- tetragonal MoSi2(112) slab with one atom of its terminating Si plane replaced by Cl, chlorine relaxes away from the ideal site: BEEF-vdW on rescaled rev-vdW-DF2 geometries (remark: the same calculation in rev-vdW-DF2 missed its lab check on pure metals) Cl_Si defect formation energy with chemical potentials fixed by gas-phase HCl minus ½ H2 for Cl and the elemental solid for Si -0.14 eV, E_seg (vs. equivalent site 4.4 Å deep, negative when this site is preferred) -4.17 eV
- B-substituted TaSi2(10-12) (Si-terminated, one Si → B, site depth 1.9 Å), boron relaxes away from the ideal site: r2SCAN+rVV10 on rescaled rev-vdW-DF2 geometries (remark: the same calculation in rev-vdW-DF2 missed its lab check on pure metals) substitution energy of B for Si (B referenced to gas-phase BH3 minus 3/2 H2, Si to solid Si) 0.39 eV, E_seg (vs. equivalent site 4.2 Å deep, negative when this site is preferred) -0.16 eV
- IrSi(011) slab with one Zn atom substituted at the Ir site 3.5 Å below its Si-terminated surface, lattice constants ordered b < a < c: r2SCAN+rVV10 on rescaled rev-vdW-DF2 geometries (remark: the same calculation in rev-vdW-DF2 missed its lab check on pure metals; a whole plane shifted sideways, so it may depend on the slab's size) reaction energy ΔE for host + Zn(s) → Zn-substituted host + Ir(s) 0.93 eV
- Sc-doped Ir(111) (one substitutional Sc in the topmost layer): BEEF-vdW on rescaled rev-vdW-DF2 geometries (remark: the same calculation in rev-vdW-DF2 missed its lab check on pure metals) reaction energy ΔE for host + Sc(s) → Sc-substituted host + Ir(s) -2.66 eV, E_seg (vs. equivalent site 4.4 Å deep, negative when this site is preferred) -0.59 eV
- Pt in place of one Ti atom 1.8 Å below the Si-terminated C54-TiSi2(111) surface, axes a < b < c: BEEF-vdW on rescaled rev-vdW-DF2 geometries (remark: the same calculation in rev-vdW-DF2 missed its lab check on pure metals; the clean surface is partly reconstructed) reaction energy ΔE for host + Pt(s) → Pt-substituted host + Ti(s) 1.09 eV, E_seg (vs. equivalent site 4.7 Å deep, negative when this site is preferred) -0.37 eV
- Mg on Ta's site in amorphous TaC, mean over sites: RPBE on r2SCAN geometries (remark: not checked against measurements; a learned potential made the glass) ΔE_sub, reference: bulk Mg, bulk Ta 1.46 eV
- Ni substituting for one Al atom at a depth of 2.1 Å in Al/Ni-terminated NiAl(110): BEEF-vdW on rescaled rev-vdW-DF2 geometries (remark: the same calculation in rev-vdW-DF2 missed its lab check on pure metals) substitutional incorporation energy of Ni from its ferromagnetic elemental solid, with the displaced Al placed in solid Al 1.15 eV, E_seg (vs. equivalent site 4.2 Å deep, negative when this site is preferred) 0.07 eV
- Ag substituting for one Nb atom at a depth of 2.2 Å in Nb(110): r2SCAN+rVV10 on rescaled rev-vdW-DF2 geometries (remark: the same calculation in rev-vdW-DF2 missed its lab check on pure metals) reaction energy ΔE for host + Ag(s) → Ag-substituted host + Nb(s) 1.05 eV, E_seg (vs. equivalent site 4.6 Å deep, negative when this site is preferred) 0.55 eV
- S in place of one Al atom 2.2 Å below the Al/Rh-terminated RhAl(110) surface: rev-vdW-DF2 (remark: this method missed its lab check on pure metals) substitution energy ΔE_sub (S reservoir: H2S gas minus H2, Al reservoir: solid Al) 2.88 eV, E_seg (vs. equivalent site 4.3 Å deep, negative when this site is preferred) -0.78 eV
- Rh in place of one Ni atom 0.5 Å below the Ni/Si-terminated NiSi(111) surface, axes b < a < c: r2SCAN+rVV10 on rescaled rev-vdW-DF2 geometries (remark: the same calculation in rev-vdW-DF2 missed its lab check on pure metals) energy to replace one nickel atom with rhodium, using solid rhodium and ferromagnetic solid nickel as reservoirs -0.46 eV, E_seg (vs. equivalent site 4.0 Å deep, negative when this site is preferred) 0.06 eV
- B in place of one Si atom in the top plane of the Si-terminated ZrSi2(021) surface, axes c < a < b: r2SCAN+rVV10 on rescaled rev-vdW-DF2 geometries (remark: the same calculation in rev-vdW-DF2 missed its lab check on pure metals) substitution energy of B for Si (B referenced to gas-phase BH3 minus 3/2 H2, Si to solid Si) 0.20 eV, E_seg (vs. equivalent site 5.6 Å deep, negative when this site is preferred) 0.68 eV
- Mo_Ni in δ-Ni2Si(100) (Ni-terminated, 0.7 Å below the surface), lattice constants ordered b < a < c: BEEF-vdW on rescaled rev-vdW-DF2 geometries (remark: the same calculation in rev-vdW-DF2 missed its lab check on pure metals; the clean slab may be magnetic) energy to replace one nickel atom with molybdenum, using solid molybdenum and ferromagnetic solid nickel as reservoirs 1.90 eV
- W substituting for one Rh atom at a depth of 2.2 Å in Rh(111): rev-vdW-DF2 (remark: this method missed its lab check on pure metals) reaction energy ΔE for host + W(s) → W-substituted host + Rh(s) -1.59 eV, E_seg (vs. equivalent site 4.3 Å deep, negative when this site is preferred) -0.48 eV
- PtSi(011) slab with one Ga atom substituted at the Pt site 4.0 Å below its Si-terminated surface, lattice constants ordered b < a < c: rev-vdW-DF2 (remark: this method missed its lab check on pure metals) substitution energy of Ga for Pt (Ga referenced to gas-phase GaH3 minus 3/2 H2, Pt to solid Pt) 1.01 eV
- Li on W's site in amorphous WN, mean over sites: PBEsol on r2SCAN geometries (remark: not checked against measurements; a learned potential made the glass) ΔE_sub, reference: bulk Li, bulk W -0.56 eV
- Ru/Si-terminated CsCl-type RuSi(110) with one Ru atom replaced by Sb at a depth of 2.2 Å: r2SCAN+rVV10 on rescaled rev-vdW-DF2 geometries (remark: the same calculation in rev-vdW-DF2 missed its lab check on pure metals; metastable, as a structure with a displaced host atom lies over 1 eV lower) substitution energy of Sb for Ru (Sb referenced to gas-phase SbH3 minus 3/2 H2, Ru to solid Ru) 3.59 eV, E_seg (vs. equivalent site 4.2 Å deep, negative when this site is preferred) -1.25 eV
- Be at an W site in a-WN, mean value over the sites sampled: PBEsol on r2SCAN geometries (remark: not checked against measurements; a learned potential made the glass) ΔE_sub, reference: bulk Be, bulk W -0.13 eV
- Al3Ta(110) slab with one S atom substituted at the Ta site 1.3 Å below its Al-terminated surface, sulfur relaxes away from the ideal site: BEEF-vdW on rescaled rev-vdW-DF2 geometries (remark: the same calculation in rev-vdW-DF2 missed its lab check on pure metals; metastable, as the impurity lies over 1 eV lower away from the site) substitution energy ΔE_sub (S reservoir: H2S gas minus H2, Ta reservoir: solid Ta) 1.77 eV, E_seg (vs. equivalent site 4.0 Å deep, negative when this site is preferred) 0.14 eV
- Sb in place of one Si atom in the top plane of the Si-terminated CoSi2(111) surface: rev-vdW-DF2 (remark: this method missed its lab check on pure metals; the thin clean slab is slightly more stable with its upper planes slid) substitution energy of Sb for Si (Sb referenced to gas-phase SbH3 minus 3/2 H2, Si to solid Si) -1.95 eV, E_seg (vs. equivalent site 6.1 Å deep, negative when this site is preferred) -2.19 eV
- Ta-doped stepped Ru(10-15) (one dopant atom on the Ru site 0.8 Å below the surface): r2SCAN+rVV10 on rescaled rev-vdW-DF2 geometries (remark: the same calculation in rev-vdW-DF2 missed its lab check on pure metals) reaction energy ΔE for host + Ta(s) → Ta-substituted host + Ru(s) -1.21 eV, E_seg (vs. equivalent site 3.9 Å deep, negative when this site is preferred) -0.28 eV
- Nb-substituted RuAl(100) (Al-terminated, one Al → Nb, site depth 2.8 Å): RPBE on rescaled rev-vdW-DF2 geometries (remark: the same calculation in rev-vdW-DF2 missed its lab check on pure metals) reaction energy ΔE for host + Nb(s) → Nb-substituted host + Al(s) 0.00 eV, E_seg (vs. equivalent site 5.8 Å deep, negative when this site is preferred) 0.20 eV
- Si_Al defect in the first atomic plane of the Al-terminated (001) facet of θ-CuAl2: RPBE on rescaled rev-vdW-DF2 geometries (remark: the same calculation in rev-vdW-DF2 missed its lab check on pure metals) reaction energy ΔE for host + Si(s) → Si-substituted host + Al(s) 0.23 eV, E_seg (vs. equivalent site 4.7 Å deep, negative when this site is preferred) -0.30 eV
- Ta in place of one Mo atom 3.0 Å below the Mo(100) surface: rev-vdW-DF2 (remark: this method missed its lab check on pure metals) reaction energy ΔE for host + Ta(s) → Ta-substituted host + Mo(s) -0.52 eV, E_seg (vs. equivalent site 4.6 Å deep, negative when this site is preferred) -0.20 eV
- Sb substituting for one W atom at a depth of 2.2 Å in W(110): r2SCAN+rVV10 on rescaled rev-vdW-DF2 geometries (remark: the same calculation in rev-vdW-DF2 missed its lab check on pure metals) substitution energy of Sb for W (Sb referenced to gas-phase SbH3 minus 3/2 H2, W to solid W) 0.97 eV, E_seg (vs. equivalent site 4.4 Å deep, negative when this site is preferred) 0.20 eV